Computed values

At the transition-state theory on r2SCAN+rVV10 level, the reaction N-H* + AlMe2(OiPr) → N-AlMe(OiPr)* + CH4 (first ligand exchange) on (101) surface of α-cristobalite SiO2 with a surface NH2 density of 4.9 nm⁻² (1.63 nm² surface cell) (remark: this method missed its lab check on barriers; the surface is metastable, as it has a lower form) shows a log10 of the rate constant of crossing the barrier in s⁻¹ (from the adsorbed state, 100 °C) of -4.4, a log10 of the rate constant of crossing the barrier in s⁻¹ (from the adsorbed state, 200 °C) of -0.9, a log10 of the rate constant of crossing the barrier in s⁻¹ (from the adsorbed state, 300 °C) of 1.3 and a log10 of the rate constant of crossing the barrier in s⁻¹ (from the adsorbed state, 400 °C) of 2.9. According to r2SCAN ΔSCF on r2SCAN+rVV10 geometries, a surface O atom (bonded to Zn and In, and to Si of the adsorbate; 0.9 Å below the adsorbate-free surface's top heavy atom) beside intact adsorbed SiH3(NiPr2) on clean a-InGaZnO4 slab (θ = 0.86 nm⁻²) (remark: its lab check passed, but had no case like this; one small patch, and a learned potential made the glass; partly dissociated, with a bond stretched by over 18%; at best metastable, as a reacted form is lower; a bond of the surface opens) has a core-level O 1s binding energy (from the vacuum level of the adsorbate-free surface, calibrated to one measured line) of 537.14 eV, a core-level O 1s binding-energy shift (relative to the substrate's own line) of 1.10 eV, an initial-state part of the O 1s shift (relative to the substrate's own line) of 0.66 eV and a final-state (screening) part of the O 1s shift (relative to the substrate's own line) of 0.44 eV. At the DFT (r2SCAN) level, single missing O atom in a stack of amorphous Al2O3 between two Pt(111) electrodes (2.2 Å from the outermost electrode layer at interface 2, site with 2 Al + 1 Pt nearest neighbours, areal density 9.9×10¹³ cm⁻²) (remark: one site in one model; not checked against measurements) shows a formation energy at the electrode's Fermi level (against O2 molecules) of 3.73 eV, a scavenging energy to move this site's O into the electrode (negative if favourable) (between the electrode's inner atoms) of 4.61 eV and an energy to move this site's O to the nearer interface (negative if favourable) of 2.40 eV. At the DFT (r2SCAN) level, In at the (10-12)[1-210] symmetric tilt grain boundary of hcp Ru (energetically preferred site, 0.69 nm² of boundary area per solute atom) shows a shortest In-Ru distance from the solute of 2.66 Å, a Bader charge of the In solute of 0.60 e and a Voronoi volume of the In solute of 16.0 Å³.